First-principles data

Task: estimate the PBEsol result for Cd1 Mg1 P4 Zn4 (space group C2/m, no. 12).
Answer: E_form -0.23 eV/atom

Task: estimate the r2SCAN+SOC result for Cd2 Hg1 Se1 Te2 (space group Cmc21, no. 36) (remark: doubtful: it includes the strain energy of another functional's geometry).
Answer: E_form -0.48 eV/atom

Q: What does PBEsol give for Ca2N2I (space group C2/c)?
A: The E_form is -1.13 eV/atom.

Task: estimate the LDA result for a two-dimensional crystal of Hf3 S10 V2 (space group C2/m, no. 12) (1 layer) (remark: doubtful: it includes the strain energy of another functional's geometry).
Answer: E_form -1.39 eV/atom

Q: What does r2SCAN+rVV10 give for a two-dimensional crystal of Bi1 Ge1 Sb1 Te4 (space group C2/m, no. 12) (1 layer)?
A: The E_form is -0.11 eV/atom.

Task: estimate the PET-MAD-S 1.6 (machine-learned potential) result for silver(III) fluoride (space group Pnma, no. 62).
Answer: E_form -1.15 eV/atom

Task: estimate the HSE06 result for Au2 Mn1 Sn6 (space group Immm, no. 71) (remark: doubtful: it includes the strain energy of another functional's geometry).
Answer: E_form -0.02 eV/atom

Task: estimate the r2SCAN result for Pt2 Ti3 V3 (space group R32, no. 155).
Answer: E_form -0.62 eV/atom

Q: What does HSE06 give for Hf2TaMoSi2 (space group Pmc21) (remark: doubtful: it includes the strain energy of another functional's geometry)?
A: The E_form is -0.83 eV/atom.

Task: estimate the MACE-MPA-0 (machine-learned potential) result for Cu3 Ti5 (space group Im-3m, no. 229).
Answer: E_form -0.03 eV/atom

Task: estimate the r2SCAN result for Cr2 Cu1 Ti6 V6 (space group Fmmm, no. 69) (remark: doubtful).
Answer: E_form 0.03 eV/atom

Task: estimate the HSE06 result for Hg1 Mg1 Te2 (space group I-42d, no. 122).
Answer: E_form -0.65 eV/atom

Task: estimate the r2SCAN result for Au1 Ir2 Zn3 (space group P4/mmm, no. 123).
Answer: E_form -0.22 eV/atom

Task: estimate the vdW-DF result for YAlO3 (space group Pmc21) (remark: doubtful: it includes the strain energy of another functional's geometry).
Answer: E_form -3.44 eV/atom
In experiments on YAlO3 (perovskite, Pnma), the formation enthalpy is -1813.4 kJ/mol, or -3.7589 eV/atom (298 K).

Q: What does PBEsol give for Mg5Y (space group P4/mmm)?
A: The E_form is -0.04 eV/atom.

Task: estimate the r2SCAN result for Mg1 Sn1 Zr6 (space group P-6m2, no. 187).
Answer: E_form -0.20 eV/atom

Task: estimate the AM05 result for Au2 Cs3 I1 (space group P4/mmm, no. 123) (remark: doubtful: it includes the strain energy of another functional's geometry).
Answer: E_form -0.61 eV/atom

Task: estimate the PBEsol result for Cd6MgZnS6Se2 (space group Fmm2).
Answer: E_form -0.72 eV/atom

Q: What does PBEsol give for C3 Hf2 Ta2 (space group R3m, no. 160)?
A: The E_form is -0.75 eV/atom.

Q: What does SevenNet-l3i5 (machine-learned potential) give for Au1 Sb1 (space group Pnma, no. 62)?
A: The E_form is -0.05 eV/atom.

Task: estimate the r2SCAN result for cesium hexafluoroaurate(V) (space group R-3m, no. 166).
Answer: E_form -1.72 eV/atom

Q: What does OFR2 give for Co1 W2 (space group I4/mcm, no. 140) (remark: doubtful: it includes the strain energy of another functional's geometry)?
A: The E_form is 0.01 eV/atom.

Q: What does LDA give for Co1 Hf3 Sb2 Ti3 (space group P-62m, no. 189)?
A: The E_form is -0.49 eV/atom.

Task: estimate the LDA result for D019 WIr3 (remark: doubtful: it includes the strain energy of another functional's geometry).
Answer: E_form -0.35 eV/atom

Q: What does PET-MAD-S 1.6 (machine-learned potential) give for Ge3 Sc1 (space group P63/mmc, no. 194)?
A: The E_form is -0.20 eV/atom.

Q: What does r2SCAN give for Al1 As2 Ca2 Ga1 O2 (space group Cm, no. 8)?
A: The E_form is -1.94 eV/atom.

Q: What does MS-B86bl give for Al4 Mg1 Y1 (space group Immm, no. 71) (remark: doubtful: it includes the strain energy of another functional's geometry)?
A: The E_form is -0.28 eV/atom.

Q: What does r2SCAN+rVV10 give for Cu3 Ni1 Si2 Sr2 (space group P3m1, no. 156)?
A: The E_form is -0.36 eV/atom.

Task: estimate the PBEsol result for Ir1 La6 Sn2 (space group P-62m, no. 189).
Answer: E_form -0.61 eV/atom

Task: estimate the r2SCAN+rVV10+SOC result for Au1 C2 Cs1 (space group P4/mmm, no. 123).
Answer: E_form 0.13 eV/atom

Q: What does r2SCAN+SOC give for Hg1 Pb2 S5 Sn2 (space group Cm, no. 8) (remark: doubtful: it includes the strain energy of another functional's geometry)?
A: The E_form is -0.44 eV/atom.

Q: What does rev-vdW-DF2 give for Al3InB4Sb6As2 (space group Cm)?
A: The E_form is 0.24 eV/atom.